Simulation summary

- clean Cu(111) vs. amorphous SiO₂ with 4.1 OH/nm², initial uptake of (cyclopentadienyl)tris(dimethylamido)hafnium after the inhibitor acetylacetone (enol) (100 Pa; a layer with a one-molecule gap in each cell wherever it stays), precursor gas at 10 Pa: transition-state theory on r²SCAN+rVV10 (no better than guessing on published processes) (remark: this method missed its lab check on sticking probabilities; first steps on ideal surfaces, not a film's selectivity; one patch of a glass that a learned potential made; the limits are for a further step that takes 1 s or no time; the slab has a lower form; this approach missed its lab check on selectivity; uptake on Cu(111) is rough) lower limit of log10 of the uptake rate on Cu(111) over that on SiO2 (150 °C) -19.5, lower limit of log10 of the uptake rate on Cu(111) over that on SiO2 (250 °C) -19.8, lower limit of log10 of the uptake rate on Cu(111) over that on SiO2 (350 °C) -20.0, upper limit of log10 of the uptake rate on Cu(111) over that on SiO2 (150 °C) -7.6, upper limit of log10 of the uptake rate on Cu(111) over that on SiO2 (250 °C) -7.9, upper limit of log10 of the uptake rate on Cu(111) over that on SiO2 (350 °C) -8.1